{"compound": "melilite-type Ba2MnGe2O7", "system": "face: (0 0 1)", "method": "PET-OMat, on slabs that it relaxed and DFT didn't", "⟨γ⟩_Wulff (MLIP-only slab relaxation) [J/m2]": 0.72, "area fraction of the dominant facet family in the Wulff shape (slabs relaxed by MLIP only) [%]": 38, "equilibrium morphology flatness (slabs optimized with a machine-learning force field alone)": 1.28, "Wulff shape elongation (slabs relaxed with an MLIP only)": 1, "Wulff shape sphericity from slabs relaxed only with a machine-learned potential": 0.94, "{001} area fraction of the Wulff shape (slabs relaxed by MLIP only) [%]": 1}